Calculated properties

According to optB86b-vdW+SOC, L12 PtNi$_{3}$ has a net magnetic moment of 0.5 μB/atom. When it is measured, the saturation moment per atom is 0.415 μB (Cu3Au type, 0 K, ordered state).

At the MACE-MPA-0 (machine-learned potential) level, FePtPdNi (P2/m, no. 10) shows a shear modulus (Hill average) of 81.99 GPa, a Young's modulus (Hill average) of 216.2 GPa, a Poisson's ratio (Hill average) of 0.318, a longitudinal speed of sound in a polycrystal of 4.968 km/s, a transverse speed of sound in a polycrystal of 2.566 km/s and an elastic Debye temperature of 356.0 K.

According to HSE06, NaLiMgZrSe$_{4}$ (P2/m, no. 10) (-1.5% uniaxial deformation along [100]) has a volume of 22 Å³/atom.

According to r2SCAN, Zr$_{3}$TaAl$_{2}$C$_{2}$ (P-3m1, no. 164) has a density of states within about 0.4 eV of the Fermi level of 0.354 states/eV per atom.